Calculated properties

Formula & Space group & System & Theory & Result & experiment \\
\hline
RhGe$_{2}$ & Cmce, orthorhombic & - & DFT-r2SCAN & net moment 0.00 μB per atom & - \\
KAl(CN2)2 & P-4n2 & - & DFT-r2SCAN & energy of formation -0.59 eV per atom & - \\
NiCo4Te10 & C2/m & - & DFT-r2SCAN & bulk modulus 64 GPa & - \\
TiVO$_{4}$ & P2$_{1}$/m, monoclinic & - & r²SCAN+rVV10 & shear modulus 63 GPa; Young's modulus 170 GPa & - \\
delta-LiAlO$_{2}$ & - & - & DFT-r2SCAN & energy of formation -2.95 eV per atom & LiAlO2 (γ, P41212): formation enthalpy -1188.7 kJ/mol (298.15 K, solution calorimetry) \\
YSc$_{3}$C$_{3}$ & P222$_{1}$, orthorhombic & - & r²SCAN+rVV10 & volume 14.5 Å³ per atom & - \\
B5As3S3 & Pna21 & (210) surface & r²SCAN+rVV10 & surface energy 1.01 J/m² & - \\
AgAl5Te2Se6 & C2 & - & DFT-HSE06 & calculated least direct gap 2.09 eV; calculated band gap with spin-orbit coupling 1.97 eV & - \\
Sr$_{4}$Cd$_{2}$As$_{2}$Se$_{3}$ & P$\bar{3}$m1, trigonal & - & r²SCAN+rVV10 & volume 28.2 Å³ per atom & - \\
AlGeAsO6 & P42nm & (100) surface & band alignment in G0W0 (on r²SCAN's bands) & ionisation energy by G0W0 10.19 eV; electron affinity by G0W0 at the most stable face 5.33 eV & - \\
Nd$_{2}$GeO$_{4}$ & C2/m, monoclinic & - & DFT-r2SCAN & static permittivity that screens a point charge 13.7 & - \\
Mo$_{2}$GaB$_{2}$ & Pmmn, orthorhombic & (0 0 1) slab & DFT-r2SCAN & surface energy 1.39 J/m² & - \\
Ta$_{3}$Au$_{2}$C$_{2}$ & P$\bar{3}$m1, trigonal & - & DFT-r2SCAN & calculated band gap 0.00 eV & - \\
La5Ga12 & R-3m & face: (0 0 1) & a learned potential, on slabs that it relaxed and DFT didn't & mean surface energy of the equilibrium shape, from slabs that a learned potential relaxed and DFT didn't 1.14 J/m²; share of the equilibrium shape on its main form of face, from slabs that a learned potential relaxed and DFT didn't 33 %; flatness of the equilibrium shape, from slabs that a learned potential relaxed and DFT didn't 1.12; elongation of the equilibrium shape, from slabs that a learned potential relaxed and DFT didn't 1; sphericity of the equilibrium shape, from slabs that a learned potential relaxed and DFT didn't 0.93 & - \\
Fe$_{3}$Pd & P4/mmm, tetragonal & - & DFT-r2SCAN & shear modulus 61 GPa; Young's modulus 163 GPa & - \\
NaCu$_{4}$S$_{3}$ & R$\bar{3}$m, rhombohedral & - & DFT-r2SCAN & net moment 0.00 μB per atom & - \\